Calculated properties

Q: What does HSE06 on r2SCAN geometries give for Tl substituting for Si at the interstitial-type Frank partial in elemental silicon (Si) (Fd-3m, #227) (Burgers vector 1/3⟨111⟩, line along ⟨110⟩, fault plane (111), core structure: 5/7 ring, with every atom fourfold, one defect per 15.4 Å of line) (remark: the same calculation in r2SCAN missed its lab check)?
A: The binding energy to the dislocation (positive if they attract, Fermi level at mid-gap, charge +1 at the core and -1 in the bulk) is 1.24 eV, the binding energy to the dislocation (positive if they attract, charge +1) is 2.21 eV and the binding energy to the dislocation (positive if they attract, charge -1) is 1.06 eV.